DFT results

We ran DFT-r2SCAN on interstitial Pd in rhombohedral BaTiO3 (space group R3m) and found that its net atomic charge of Pd from Bader analysis, defect charge state +4 is 1.04 e, its net atomic charge of Pd from Bader analysis, defect charge state +3 is 0.94 e, its net atomic charge of Pd from Bader analysis, defect charge state +2 is 0.78 e, its net atomic charge of Pd from Bader analysis, defect charge state +1 is 0.49 e and its net atomic charge of Pd from Bader analysis, defect charge state 0 is 0.16 e.

When Pd at an interstitial site in ordered inverse spinel Zn2SnO4 (space group P4_122) is calculated with DFT-r2SCAN, the net atomic charge of Pd from Bader analysis, defect charge state +4 is 1.43 e, the net atomic charge of Pd from Bader analysis, defect charge state +3 is 1.20 e, the net atomic charge of Pd from Bader analysis, defect charge state +1 is 0.46 e and the net atomic charge of Pd from Bader analysis, defect charge state 0 is 0.04 e.

We ran r2SCAN+rVV10 on a top Pd atom (originally bonded to 4 Cl) carrying 2 THF on α-PdCl2(110) (1.55 nm² cell) (remark: a state may be metastable) and found that its Bader charge of the Pd atom is 0.83 e, its total ligand charge by Bader partitioning is 0.27 e, its outward movement of the Pd atom is 1.44 Å, its minimum Pd-surface bond length is 2.28 Å and its number of surface atoms still bonded to the Pd atom is 2.